DFT results

ferric arsenate (FeAsO4) [P6_422]
functional: r²SCAN+U shifted to the HSE06 gap
static index of refraction (electronic only): 1.66
high-frequency dielectric constant: 2.76
refractive index at 589 nm: 1.70
Δn (long-wavelength limit): 0.006
birefringence at a wavelength of 589 nm: 0.008
Abbe number (νd): 23

SnNS [P2_1/c]
functional: r²SCAN+rVV10 shifted to the HSE06 gap
static index of refraction (electronic only): 2.89
high-frequency dielectric constant: 8.33
refractive index at 589 nm: 3.73
Δn (long-wavelength limit): 0.857
birefringence at a wavelength of 589 nm: 1.907
direct-transition absorption onset at α = 1 × 10⁴ cm⁻¹: 1.99 eV

K4ScNp3S8 [R-3m]
functional: r²SCAN+rVV10 shifted to the HSE06 gap
static index of refraction (electronic only): 2.48
high-frequency dielectric constant: 6.17
refractive index at 589 nm: 2.87
Δn (long-wavelength limit): 0.502
birefringence at a wavelength of 589 nm: 0.906
direct-transition absorption onset at α = 1 × 10⁴ cm⁻¹: 1.28 eV

MnGaSe3 [C2/m]
functional: r²SCAN+rVV10 shifted to the HSE06 gap
static index of refraction (electronic only): 3.63
high-frequency dielectric constant: 13.2
refractive index at 589 nm: 2.84
Δn (long-wavelength limit): 0.888
birefringence at a wavelength of 589 nm: 0.437
direct-transition absorption onset at α = 1 × 10⁴ cm⁻¹: 0.66 eV

Pa2I8Cl [C2/m]
functional: r²SCAN+rVV10 shifted to the HSE06 gap
static index of refraction (electronic only): 2.33
high-frequency dielectric constant: 5.42
refractive index at 589 nm: 2.31
Δn (long-wavelength limit): 0.653
birefringence at a wavelength of 589 nm: 0.555
direct-transition absorption onset at α = 1 × 10⁴ cm⁻¹: 0.77 eV

RhPCl2 [P3m1]
functional: r²SCAN+rVV10 shifted to the HSE06 gap
static index of refraction (electronic only): 2.58
high-frequency dielectric constant: 6.66
refractive index at 589 nm: 2.78
Δn (long-wavelength limit): 0.172
birefringence at a wavelength of 589 nm: 0.275
Abbe number (νd): 9.5

NbTeI3 [P2/c]
functional: r²SCAN+rVV10 shifted to the HSE06 gap
static index of refraction (electronic only): 2.86
high-frequency dielectric constant: 8.16
refractive index at 589 nm: 3.38
Δn (long-wavelength limit): 0.306
birefringence at a wavelength of 589 nm: 0.604
direct-transition absorption onset at α = 1 × 10⁴ cm⁻¹: 1.43 eV

Y3O3Te [R-3]
functional: r²SCAN shifted to the HSE06 gap
static index of refraction (electronic only): 2.82
high-frequency dielectric constant: 7.97
refractive index at 589 nm: 2.55
Δn (long-wavelength limit): 0.344
birefringence at a wavelength of 589 nm: 0.873
direct-transition absorption onset at α = 1 × 10⁴ cm⁻¹: 1.12 eV